First-principles data

Q: What does r2SCAN meta-GGA give for orthorhombic Bi$_{4}$AuPd$_{5}$ (Immm, no. 71)?
A: The ρ$_{calc}$ is 12.18 g/cm3, the mean NN distance is 2.805 Å, the unit cell dimension a is 3.906 Å, the unit-cell edge length b is 8.720 Å, the c-axis length is 12.53 Å and the first-shell ⟨d⟩ at the Bi site is 2.878 Å.

Task: estimate the r2SCAN meta-GGA result for hexagonal Co$_{3}$Ti$_{3}$Si$_{2}$Ge (P$\bar{6}$, no. 174).
Answer: ρ$_{calc}$ 6.396 g/cm3, mean NN distance 2.404 Å, unit cell dimension a 6.036 Å, c-axis length 3.696 Å and average distance from the Co site to its 4 nearest neighbors 2.347 Å

Task: estimate the r2SCAN+rVV10 result for GaBNSb (P3m1).
Answer: ρ$_{calc}$ 5.836 g/cm3, mean NN distance 1.993 Å, unit cell dimension a 3.259 Å, c-axis length 20.07 Å and first-shell ⟨d⟩ at the Ga site 2.800 Å

Q: What does r2SCAN meta-GGA give for cubic CoCr$_{3}$ (Pm$\bar{3}$n, no. 223)?
A: The ρ$_{calc}$ is 8.049 g/cm3, the mean NN distance is 2.295 Å, the unit cell dimension a is 4.459 Å and the average distance from the Co site to its 12 nearest neighbors is 2.493 Å.